First-principles data

| compound | symmetry | system | theory | remark | energy difference ΔE with respect to the Amm2 ordered configuration [meV per atom] |
|---|---|---|---|---|---|
| GaAl3P2As2 | C2, monoclinic | - | GGA-PBEsol | - | -0.037 |
| ordered Sn0.25Ge0.125Si0.625 | Ima2, orthorhombic | - | r²SCAN | - | 7.988 |
| ordered Sc0.25Al0.75N | P-43m, cubic | - | AM05 | doubtful: it includes the strain energy of another functional's geometry | -5.825 |
| ordered Ta1.5Nb0.5Ru | C2/m, monoclinic | - | r²SCAN+SOC | doubtful: it includes the strain energy of another functional's geometry | -0.446 |
| NaLi2Ba3SbBi2 | Imm2 | - | vdW-DF | doubtful: it includes the strain energy of another functional's geometry | -0.301 |
| GaSc2N3 | Cmcm | Cmcm order with 67% unlike pairs | r²SCAN | - | -1.145 |
| Ba2Mg6Si2Ge | Cm, monoclinic | - | r²SCAN-L | doubtful: it includes the strain energy of another functional's geometry | 0.080 |
| SrPtSbAs | P21/m | - | r²SCAN | doubtful: it includes the strain energy of another functional's geometry | 1.525 |
| Rb2K2Zn2SiGe | Cm, monoclinic | Cm site ordering, fraction of unlike pairs = 50% | GGA-PBEsol | - | 0.075 |